Calculated properties

Compound  Symmetry  Theory  Remark  Result
B2Ga2Al3P7  R3m  optB88-vdW  -  orientationally averaged effective hole mass (harmonic average) 0.284 m_0
MgZn₃S₂Se₂  R3m, No. 160  CAM-B3LYP+SOC  -  average volume per atom 22 A^3/atom
Mn₃SnAs  P-4m2, No. 115  MACE-MPA-0 (machine-learned potential)  doubtful: it relaxed to a cell whose proportions differ from the given one's by over 8%  elastic constant C11 69.95 GPa; elastic constant C12 60.74 GPa; elastic constant C13 43.39 GPa; elastic constant C33 53.07 GPa; elastic constant C44 -14.58 GPa; maximum phonon frequency at Γ (simulation cell) 273.1 cm⁻¹
Ba₂CaB₂Se₄O₂  P-1, No. 2  DD-RSH-CAM  -  calculated bandgap 4.3 eV